Simulation summary

Task: estimate the DFT-r2SCAN result for CaZr5C3 (P21/m).
Answer: E<sub>form</sub> -0.7 eV/atom

Task: estimate the DFT-r2SCAN result for Sr2Co2ScN3 (P2/m).
Answer: E<sub>form</sub> -0.9 eV/atom

Task: estimate the DFT-r2SCAN result for Sr<sub>3</sub>La<sub>2</sub>Sb<sub>4</sub> (P4<sub>1</sub>2<sub>1</sub>2).
Answer: E<sub>form</sub> -1.3 eV/atom

Task: estimate the DFT-r2SCAN result for Li3YMn2Zr2N6 (Cm).
Answer: E<sub>form</sub> -1.2 eV/atom

Task: estimate the r2SCAN+rVV10 result for Bi3GaSe6 (P3m1).
Answer: E<sub>form</sub> -0.5 eV/atom

Q: What does r2SCAN+rVV10 give for BaTeO2(SO4) (P21/c)?
A: The E<sub>form</sub> is -2.0 eV/atom.

Q: What does r2SCAN+rVV10 give for MgSbTe (P3m1)?
A: The E<sub>form</sub> is -0.7 eV/atom.

Q: What does r2SCAN+U+rVV10 give for Fe<sub>5</sub>Te<sub>2</sub>I<sub>8</sub> (Cm)?
A: The E<sub>form</sub> is -0.2 eV/atom.

Task: estimate the DFT-r2SCAN result for GaGeSi<sub>2</sub>N<sub>5</sub> (P2<sub>1</sub>/c).
Answer: E<sub>form</sub> -0.8 eV/atom

Task: estimate the r2SCAN+rVV10 result for Ir<sub>3</sub>BSb (P2<sub>1</sub>/m).
Answer: E<sub>form</sub> -0.1 eV/atom

Task: estimate the r2SCAN+rVV10 result for K2TiO2Se (Cmcm).
Answer: E<sub>form</sub> -2.3 eV/atom

Task: estimate the r2SCAN+U result for Ni<sub>2</sub>InAlO<sub>5</sub> (P-1).
Answer: E<sub>form</sub> -2.0 eV/atom

Task: estimate the r2SCAN+rVV10 result for RuNb2O7 (C2221).
Answer: E<sub>form</sub> -2.4 eV/atom

Task: estimate the DFT-r2SCAN result for U<sub>2</sub>CoIr<sub>3</sub> (P6<sub>3</sub>/mmc).
Answer: E<sub>form</sub> -0.5 eV/atom

Task: estimate the DFT-r2SCAN result for Ca<sub>3</sub>WInAs<sub>5</sub> (P1).
Answer: E<sub>form</sub> -0.6 eV/atom

Task: estimate the r2SCAN+U result for Na<sub>2</sub>CuO<sub>2</sub> (Immm).
Answer: E<sub>form</sub> -1.3 eV/atom

Q: What does DFT-HSE06 give for K<sub>10</sub>MgSc<sub>8</sub>GeS<sub>20</sub> (P2/m)?
A: The E<sub>form</sub> is -1.7 eV/atom.

Task: estimate the DFT-r2SCAN result for Cu3Zn3In (P21/m).
Answer: E<sub>form</sub> -0.1 eV/atom

Task: estimate the DFT-r2SCAN result for SrSc<sub>2</sub>O<sub>2</sub> (P4/mmm).
Answer: E<sub>form</sub> -2.4 eV/atom

Q: What does DFT-r2SCAN give for Ti<sub>2</sub>BC (C2/m)?
A: The E<sub>form</sub> is -1.0 eV/atom.

Task: estimate the DFT-r2SCAN result for Y<sub>6</sub>O<sub>8</sub>(O<sub>2</sub>) (C2/m).
Answer: E<sub>form</sub> -3.6 eV/atom

Task: estimate the r2SCAN+U result for Fe<sub>3</sub>GaO<sub>6</sub> (Ia-3).
Answer: E<sub>form</sub> -1.8 eV/atom

Q: What does DFT-HSE06 give for Ra<sub>4</sub>BaThMo<sub>2</sub>O<sub>12</sub> (P-1)?
A: The E<sub>form</sub> is -2.7 eV/atom.

Task: estimate the DFT-r2SCAN result for TlAuS2 (P4/mbm).
Answer: E<sub>form</sub> -0.3 eV/atom

Q: What does r2SCAN+rVV10 give for SbAs (P2/m)?
A: The E<sub>form</sub> is 0.0 eV/atom.

Q: What does r2SCAN+rVV10 give for As2Te3 (P21/c) (no spin)?
A: The E<sub>form</sub> is 0.0 eV/atom.
In experiments on As2Te3 (C2/m), the formation enthalpy is -9 kcal/mol (298 K).

Q: What does DFT-r2SCAN give for Co<sub>4</sub>Mn<sub>4</sub>Si<sub>7</sub>PN<sub>16</sub> (P1)?
A: The E<sub>form</sub> is -0.8 eV/atom.

Q: What does r2SCAN+rVV10 give for Ag<sub>2</sub>TiSnO<sub>6</sub> (P2/m)?
A: The E<sub>form</sub> is -1.6 eV/atom.

Task: estimate the DFT-r2SCAN result for Lu<sub>2</sub>ZrO<sub>5</sub> (P-1).
Answer: E<sub>form</sub> -3.8 eV/atom

Q: What does DFT-r2SCAN give for C15 YCo<sub>2</sub>?
A: The E<sub>form</sub> is -0.1 eV/atom.

Q: What does r2SCAN+rVV10 give for SnSb<sub>3</sub>Te (R-3m)?
A: The E<sub>form</sub> is -0.1 eV/atom.

Q: What does r2SCAN+rVV10 give for BiSc<sub>3</sub>Te<sub>6</sub> (R3m)?
A: The E<sub>form</sub> is -1.1 eV/atom.